First-principles data

formula	space group	case	method	remark	result	measured
IrCoAl2	Fm-3m	-	DFT-r2SCAN	-	EPC constant λ 0.111; electronic MFP λe (T = 300 K) 74.84 nm	-
BaMg2AgAl	I4mm	-	PET-OMat-S (machine-learned potential)	-	single-crystal elastic constant C44 14.62 GPa; Poisson's ratio (Voigt–Reuss–Hill average) 0.378; polycrystalline longitudinal elastic wave velocity vl 3.354 km/s; transverse wave speed cT in a polycrystalline solid 1.484 km/s; elastic Debye temperature θD 165.4 K	-
rock-salt zirconium carbide	Fm-3m	-	SG4	without LO-TO splitting	highest phonon wavenumber at q = 0 (without LO–TO splitting) 448 cm-1	zone-centre TO phonon 13 THz, or 434 cm⁻¹ (zone-centre optical mode, TO and LO not distinguished)
ordered BeCdZn0.5Hg0.5S3	Cm	+2.25% shear deformation between [100] and [010]	DD-r2SCANH	-	computed bandgap energy 2.80 eV	-